Simulation summary

1. the reaction star-C4* → CCC* + C* on Mo(321), star-C4: three bare carbon atoms around a fourth: rev-vdW-DF2 (remark: this method missed its lab check) activation barrier from the adsorbed reactant 0.21 eV
2. the reaction Ru(C2H5)(CO)2* → Ru(CO)2* + C2H5* on Ru(10-11): rev-vdW-DF2 (remark: this method missed its lab check; the barrier may be far too high, as the path may not begin at the reactant's lowest pose) activation barrier from the adsorbed reactant 0.58 eV